Calculated properties

## polar Pca2₁ Hf$_{0.5}$Zr$_{0.5}$O$_2$ containing Sc on 6.25% of cation sites together with compensating O-site vacancies on 1.56% of O sites, (111)-oriented film at -2% biaxial strain, single Hf$_{15}$Zr$_{15}$Sc$_2$O$_{63}$ special quasirandom structure
r2SCAN+rVV10 results
Bader charge of Sc (average): 2.11 e
Bader charge of Hf (average): 2.72 e
Bader charge of Zr (average): 2.68 e
Bader charge of O (average): -1.35 e

## polar Pca2₁ HfO$_2$ containing Sc on 6.25% of cation sites together with compensating O-site vacancies on 1.56% of O sites, (111)-oriented film at -3% biaxial strain, single Hf$_{30}$Sc$_2$O$_{63}$ special quasirandom structure
r2SCAN+rVV10 results
Bader charge of Sc (average): 2.10 e
Bader charge of Hf (average): 2.72 e
Bader charge of O (average): -1.36 e